r2SCAN+rVV10 predicts that rhombohedral RbNa2Ag3Sb2 [R-3m] has an atomic volume of 27 A^3/atom.
r2SCAN gives orthorhombic Mg3Pt3Sn2Ge [Imm2] a formation energy of -0.7 eV atom⁻¹.
r2SCAN+rVV10 gives rhombohedral Cs3Tl3As2 [R-3m] a formation energy of -0.2 eV atom⁻¹.
r2SCAN predicts that trigonal Os2Pt [P-3m1] has an inverse absorption coefficient α⁻¹ at 30.4 nm from time-dependent density functional theory of 13.9 nm, an inverse absorption coefficient α⁻¹ at 58.4 nm from time-dependent density functional theory of 3.5 nm, a 30.4 nm reflectivity calculated with time-dependent DFT of 2.17 % and a 58.4 nm reflectivity calculated with time-dependent DFT of 35.7 %.
r2SCAN+rVV10 predicts that tetragonal Ba2AgS2Br2 [I4/mmm] has a ρ of 4.95 g/cm^3, a decomposition energy (negative if stable) of 7 meV atom⁻¹, an E_coh of 4.22 eV atom⁻¹ and a density of states at the Fermi energy of 0.10 per eV per atom.
r2SCAN+rVV10 predicts that GaAl11O17 [P63/mmc] has a theoretical energy gap of 4.7 eV.
PBEsol gives tetragonal ZrCuSiP [P4/nmm] an electron-phonon resistivity at 300 K along the direction of highest conductivity of 12.70 uOhm cm, a ratio of the resistivity along the least conductive direction to that along the most conductive of 2.54, a Ziman resistivity ρe-ph at T = 77 K of 1.22 uOhm cm, a phonon-limited (1/ρ)(dρ/dT) at T = 300 K of 0.419 % per K, a Drude scattering time τ at 300 K of 31.2 fs and a PBEsol plasma energy of 3.14 eV.
HSE06 predicts that ferruccite (NaBF4) [Cmcm] has a theoretical energy gap of 10.5 eV.
HSE06 gives cubic Ca2Si [Fm-3m] an ε_inf of 9.26, a lowest optical phonon frequency at Γ of 195 cm^-1 and a highest zone-centre phonon wavenumber with the longitudinal-optical (LO) correction of 290 cm^-1.
r2SCAN gives hexagonal Sc5Sn3 [P63/mcm] an electron velocity at the Fermi level of 1.94 10⁵ m/s.
r2SCAN gives kyawthuite (BiSbO4) an electron effective mass for density of states calculations of 1.38 m_e, an electron effective mass in the lightest direction of 0.45 m_e, a largest principal value of the conduction-band effective mass tensor of 4.29 m_e, a vertical energy gap from the conduction band edge to the next band up of 0.80 eV, a hole density-of-states effective mass of 4.08 m_e and a smallest principal effective mass of holes of 1.26 m_e.
r2SCAN+rVV10 gives Li2Si3O7 [Pbcm] a ρ of 2.47 g/cm^3, a decomposition energy (negative if stable) of 4 meV atom⁻¹ and an E_coh of 6.04 eV atom⁻¹.
HSE06 predicts that Mo2Se3S [P3m1] has a theoretical energy gap of 1.2 eV.
r2SCAN predicts that tetragonal MgRh4Al3 [P4/mmm] has a formation energy of -1.1 eV atom⁻¹.
r2SCAN predicts that monoclinic CaPbHgO4 [P2/m] has a net magnetization of 0.0 Bohr magnetons per atom.
r2SCAN+rVV10 with independent particles and HSE06's gap, where absorption reaches 1 per μm gives orthorhombic SrInCl3 [Cmc21] (remark: by direct transitions alone, 0.38 eV above the indirect gap) a photon energy at which the absorption coefficient reaches 1 μm⁻¹ of 4.30 eV.
r2SCAN gives monoclinic LiAgF4 [C2/m] a net magnetization of 0.0 Bohr magnetons per atom.
r2SCAN gives tetragonal LiMgN [P4/nmm] a low-frequency dielectric constant of 20.
r2SCAN+rVV10 gives tetragonal ErCoSi2 [I41/amd] a net transport spin polarization along the majority-spin direction of 0.0 %, a r.m.s. velocity on the Fermi surface of 5.44 10⁵ m/s, a minimum plasma energy ħω_p over all directions of 2.13 eV, an electron mean free path–resistivity product λρ_0 of 13.5 10⁻¹⁶ Ω m², a (ρλ)_min (best transport axis) of 9.8 10⁻¹⁶ Ω m² and a worst-axis ρλ product of 52.6 10⁻¹⁶ Ω m².
LDA predicts that tetragonal ZrNb2Os [P42/mmc] has a net magnetization of 0.0 Bohr magnetons per atom.
PBEsol, at 300 K with vibrations predicts that hexagonal Zr3Nb2Si3N [P63/mcm] has a mean atomic volume at T = 300 K from the PBEsol functional with lattice vibrations of 15.62 A^3/atom.
r2SCAN+rVV10 predicts that LaPS [P21/m] has an average electron effective mass of 0.36 m_e.
derived from G0W0@r2SCAN predicts that orthorhombic Nb2TeSI2 [Imm2] (gap: G0W0, wavelength: 1064, thickness: 500) has a quasi-particle gap from single-shot GW of 0.68 eV.
r2SCAN+rVV10 predicts that rhombohedral Sb4Te3 [R-3m] has an atomic volume of 32 A^3/atom.
r2SCAN predicts that L21 Ir2MnGa has a r.m.s. velocity on the Fermi surface of 5.00 10⁵ m/s.
r2SCAN gives Sr2(BH4)I3 [Pm] a formation energy of -1.1 eV atom⁻¹.
HSE06 predicts that monoclinic CdSbO2Br [P21/m] has a theoretical energy gap of 3.0 eV.
r2SCAN+rVV10 gives orthorhombic PbZn2PI3 [Amm2] a net magnetization of 0.0 Bohr magnetons per atom.
r2SCAN gives Cu3Ga3Se4Br4 [P-4] a ρ of 4.88 g/cm^3, a decomposition energy (negative if stable) of 1 meV atom⁻¹ and an E_coh of 3.21 eV atom⁻¹.
r2SCAN gives trigonal Li2PtN [P-3m1] an atomic volume of 12 A^3/atom.
r2SCAN+rVV10 predicts that cubic In4SnS4 [Pa-3] has a formation energy of -0.7 eV atom⁻¹.
PBEsol predicts that cubic Pd2HgTl [Fm-3m] has a net magnetization of 0.0 Bohr magnetons per atom.